Pb3Si (space group Pmma) by DFT (PBEsol) => DOS within ~0.2 eV of EF 0.264 states/eV per atom
Mg4Pt2GaPb (space group P-6m2), fixed Mg4Pt2GaGe cell by DFT (LDA) => DOS within ~0.2 eV of EF 0.162 states/eV per atom
Ca3BiO6 (space group R-3) by DFT (PBEsol) => DOS within ~0.2 eV of EF 1.204 states/eV per atom
Pd4PtTe (space group C2/m) by DFT (PBEsol) => DOS within ~0.2 eV of EF 0.840 states/eV per atom
AgAl2S4 (space group P-42m), +0.5% biaxial strain in the (001) plane by hybrid DFT (HSE06) => DOS within ~0.2 eV of EF 0.495 states/eV per atom, E_strain 0.375 meV per atom, mean in-plane stress σ∥ (positive = tensile) 0.423 GPa
VTe2 (space group P-6m2), spin polarization neglected by rev-vdW-DF2 => DOS within ~0.2 eV of EF 1.185 states/eV per atom, relative energy vs. FM start 56.42 meV per V atom
Ti5Mo4 (space group P-3m1), +2.4% (10-10) biaxial strain by HSE03 => DOS within ~0.2 eV of EF 0.939 states/eV per atom, E_strain 12.44 meV per atom, mean in-plane stress σ∥ (positive = tensile) 3.719 GPa
MnFe (space group P-6m2), ordering with P-6m2 symmetry, 56% of pairs unlike by HISS => DOS within ~0.2 eV of EF 0.588 states/eV per atom